amorphous Hf2Si2O5N2, one He atom by r2SCAN on r2SCAN+rVV10 geometries (remark: not checked against measurements; a learned potential made the glass; in some cells a structure isn't fully relaxed) → solution energy E_sol at the lowest-energy site (gas-phase reference, negative = bound, median over 5 simulation cells) 0.04 eV
atomic Cl on PtSi(011), Si termination, axis convention b < a < c, precovered by 7.6 Pt per nm², cell cross-section 1.58 nm^2 by optB88-vdW//rev-vdW-DF2 (remark: the same calculation in rev-vdW-DF2 missed its lab check on clean surfaces; the surface itself rearranges; the layer has a lower arrangement that the search missed) → chemisorption or physisorption energy (negative if bound) -3.54 eV, adsorption energy relative to that on the clean surface (positive = destabilized) 0.25 eV
B on C's site near the interface of SiO2 on the polar faces of 4H-SiC, 1.3 Å into the 4H-SiC from interface 1, the Si face, (0001), of 4H-SiC against SiO2, at a site bonded to 4 Si, Fermi level at the VBM of 4H-SiC, against α-rhombohedral B and graphite by hybrid DFT (HSE06) (remark: one site in one model; not checked against measurements) → ΔHf (q = 0) 2.48 eV, ΔHf (q = -1) 3.15 eV
clean monoclinic HfO2(001), ordered monolayer of the thiol C7H8S (R-SH → RS* + H*, R = benzyl, H* on a surface anion), 2-molecule cell, 3.79 molecules/nm² by optB88-vdW on rev-vdW-DF2 geometries (remark: this kind of calculation missed its lab check; such changes were mostly too negative; the surface may rebuild to a lower form) → vacuum level shift ΔE_vac on coating, excluding band bending -1.24 eV
SiH3CH3* → SiH2CH3* + H* step on a CoSi(100) slab with Co/Si termination and 0.6 iPr-dad per nm² already adsorbed, 1.56 nm² cell, iPr-dad: 1,4-diisopropyl-1,4-diazabutadiene by RPBE//rev-vdW-DF2 (remark: an adsorbed state may be short-lived; it may split as it lands) → activation energy from the adsorbed reactant 0.35 eV
amorphous multicomponent oxide with In, Ga and Zn cations in a mole ratio of 3:2:1, O atom (bonded to 3 In and 1 Zn; 2.69 Å from the defect) at an O vacancy (charge 0; the missing O was bonded to 3 In; nearest metals In at 1.7 Å, In at 2.0 Å, In at 2.3 Å, Ga at 3.0 Å and Ga at 3.5 Å) by DFT (r2SCAN) (remark: such values missed their lab check; a learned potential made the glass) → ¹⁷O quadrupole coupling C_Q (eQV_zz/h) 3.42 MHz, quadrupolar asymmetry parameter ηQ 0.49
the gas-phase ligand exchange ZnCl2 + SiH2I2 → ZnClI + SiH2ClI by ωB97X-D3(BJ) → d(Zn-Cl) for the reacting bond of reactant 1 2.08 angstrom, Mayer bond index for the Zn-Cl bond that reacts in the first reactant 1.10, net charge on the Zn atom in reactant 1 by Hirshfeld partitioning 0.56 e, Si–I interatomic distance for the bond undergoing reaction in the second reactant 2.41 angstrom, BO_Mayer(Si–I) of the reacting bond in reactant 2 1.18, Hirshfeld partial charge on the Si atom of the second reactant 0.24 e
bixbyite indium(III) oxide [Ia-3], complex formed by substitutional Zn on the In site and substitutional F on the O site, charge +1, spin 1/2, on the In site with 6 O at a mean 2.19 Å, about C1 symmetry, nucleus: In with 6 O at 2.12 to 2.26 Å, 3.86 Å from the atom with the most spin by PBEsol on HSE06 geometries (remark: the isotropic part lacks core polarization) → indium-115 isotropic HFC constant -51.5 MHz, b(¹¹⁵In) (A∥ = a + 2b) 0.09 MHz
interstitial H near the GeO2/Ge(111) interface, 6.2 Å into Ge, measured from interface 1, 2 Ge bonds (q = +1), 1 Ge bonds (q = -1) by hybrid DFT (HSE06) (remark: one site in one model; this method missed its lab check) → effective correlation energy U_eff at charge state 0 -0.38 eV
cubic gallium(III) phosphide, complex formed by the H interstitial and substitutional Cd on the Ga site, charge -1, spin 1/2, about C3v symmetry, nucleus: Ga with 4 P at 2.36 to 2.37 Å, 2.97 Å from the atom with the most spin, mean of 3 alike by hybrid DFT (HSE06) (remark: this charge is never the stable one; the isotropic part lacks core polarization) → smallest-magnitude principal value of the ⁶⁹Ga hyperfine tensor 33.0 MHz, intermediate-magnitude principal value of the ⁶⁹Ga hyperfine tensor 33.5 MHz, ⁶⁹Ga principal hyperfine coupling constant (largest in magnitude) 34.0 MHz
vitreous Nb2O5, one triplet O2 molecule, guest in the most stable position of one cell, its centre 2.36 Å from the nearest atom of the empty glass, nearest guest–host pair O–O at 2.69 Å by rev-vdW-DF2 on r2SCAN+rVV10 geometries (remark: not checked against measurements; a learned potential made the glass; the search can miss sites where the gas takes an electron or reacts) → energy of solution from the gas phase (negative if energetically favourable) -0.01 eV
amorphous In-Ga oxide (In:Ga = 2:1), Ga atom (bonded to 4 O; to 5 O without the defect; 2.64 Å from the defect) at interstitial H (charge -1; as H on metal; nearest metals Ga at 1.5 Å, In at 2.5 Å, Ga at 2.6 Å, Ga at 3.1 Å and In at 3.4 Å) by HSE06 on r2SCAN geometries (remark: such values missed their lab check; a learned potential made the glass; usually not the lowest form at this charge; includes a lasting rearrangement of the glass) → ⁷¹Ga QCC (C_Q) 30.3 MHz
clean GaAs (111)A substrate with the (2×2) surface structure, reaction Zn(CH3)2(g) → ZnCH3* + CH3* (dissociative adsorption; ZnCH3 goes to the As atom and CH3 to the Ga atom) at two bonded surface atoms (bare Ga and bare As), periodic surface cell, 1.66 nm² by r2SCAN+rVV10 (remark: not checked against measurements) → binding energy before reaction (negative if bound) -0.50 eV, energy of the product relative to the separated reactants -1.72 eV
cuprite (copper(I) oxide), complex formed by substitutional Mg on the Cu site and substitutional Mg on the Cu site, charge +2, atom: Mg with 4 O at 2.00 to 2.03 Å, part of the defect by DFT (r2SCAN) → net Bader charge on Mg in the ground state 1.67 e
reaction SiBrI2* → SiBrI* + I* on C54-TiSi2(131) by non-spin-polarized r2SCAN+rVV10//rev-vdW-DF2 (remark: the same calculation in rev-vdW-DF2 missed its lab check; these minima needn't be the lowest) → Ea (forward, from the last local minimum before the TS) 0.047 eV, reverse barrier from the local minimum just after the transition state 0.350 eV
ZrSiO4 [I41/amd], interstitial N by hybrid DFT (HSE06) (remark: a lower state may be missing; this method missed its lab check on levels) → full width at half maximum of the emission band at room temperature for electron capture at charge 0 0.89 eV
IrO2/o-ZrO2/IrO2 stack in short circuit ((001)-oriented Pca2_1 film, O-terminated (100) electrodes), 8 cation planes thick, rutile IrO2 strained to fit the film, single domain, polarization counted from cubic fluorite, polarized from bottom to top, with one O moved from the film's outermost layer into the electrode at the bottom interface, one per 80 Å², neutral cell, planes counted from the interface that the polarization points away from by r2SCAN+rVV10 (remark: not checked against measurements; an electrode reconstructed; the film didn't stay uniform, so its phase and any polarization are only the starting ones) → LDOS at EF (cation plane 7) 0.0019 per eV per cation, LDOS at EF (cation plane 8) 0.035 per eV per cation
amorphous indium zinc oxide with an atomic In:Zn ratio of 2:1, O atom (bonded to 2 In and 2 Zn at 2.00 to 2.19 Å), quenched structure 4, no defects by DFT (r2SCAN) (remark: such values missed their lab check; a learned potential made the glass; the sign means little, as η is near 1) → ¹⁷O quadrupole coupling C_Q (eQV_zz/h) -2.39 MHz, quadrupolar asymmetry parameter ηQ 0.92
the reaction NH2* → NH* + H* on Si-terminated HfSi(210) (axes b < c < a) by optB88-vdW//rev-vdW-DF2 (remark: the same calculation in rev-vdW-DF2 missed its lab check) → activation energy from the adsorbed reactant 1.04 eV
H/Ge(110) surface, H-covered everywhere but the reaction site, reaction SiH2Br2(g) → SiH2Br* + Br* (dissociative adsorption) at two bonded surface atoms (bare Ge and bare Ge), periodic surface cell, 1.36 nm² by transition-state theory on rev-vdW-DF2//r2SCAN+rVV10 (remark: r2SCAN+rVV10 missed its lab check on barriers) → lg(r/s⁻¹) per free surface site, gas → TS, 1 Torr, 300 °C -0.1, lg(r/s⁻¹) per free surface site, gas → TS, 1 Torr, 400 °C 0.0, lg(r/s⁻¹) per free surface site, gas → TS, 1 Torr, 500 °C 0.1, log10 of the rate constant in s⁻¹ from the adsorbed state at 300 °C 8.7, log10 of the rate constant in s⁻¹ from the adsorbed state at 400 °C 9.1, log10 of the rate constant in s⁻¹ from the adsorbed state at 500 °C 9.5
Ru(0001) (clean surface), ordered monolayer of the phosphonic acid C18H39O3P (R-PO(OH)2 → RPO3H* + ½ H2, R = octadecyl), 1-molecule cell, 3.97 molecules/nm² by optB88-vdW on rev-vdW-DF2 geometries (remark: this kind of calculation missed its lab check; such changes were mostly too negative; noisy by about 0.05 eV) → overlayer-induced change in work function ΔW -2.52 eV
α-aluminum oxide [R-3c], substitutional Ca on the Al site, charge 0, spin 1/2, about C1 symmetry, nucleus: Al with 6 O at 1.80 to 2.03 Å, 1.96 Å from the atom with the most spin by r2SCAN on HSE06 geometries (remark: the isotropic part lacks core polarization) → ²⁷Al isotropic hyperfine coupling constant -12.4 MHz, axial part b of the aluminum-27 hyperfine interaction (A∥ = A_iso + 2b) -0.53 MHz
nickel monosilicide [Pnma], antimony atoms randomly occupying silicon lattice sites, 12.0 defects per 100 lattice sites, i.e. 24% of the Si sublattice by DFT (PBEsol) (remark: a cell changed shape, which a film might not allow) → root-mean-square displacement of atoms from their ideal lattice positions 0.22 angstrom, maximum principal strain of any cell against the equal-volume ideal crystal, uncertainty up to 2 percentage points 4.7 %
amorphous SiO2 with 4.1 OH per nm², band of the rock of CH3 bonded to C (mixed with the C-C stretch of CH2 bonded to C and Si; wag of CH2 bonded to C and Si; the lower in wavenumber of 2 such; one mode per cell) at the reacting site before the step O-H* + O-Si(nPr)Cl2* → (O)2Si(nPr)Cl* + HCl (earlier: Si(nPr)Cl3 binds at O-H and loses Cl as HCl), 1.5 nm² cell by r2SCAN+rVV10 (remark: one small patch, and a learned potential made the glass) → fraction of the band's vibrational character from the assigned motion 39 %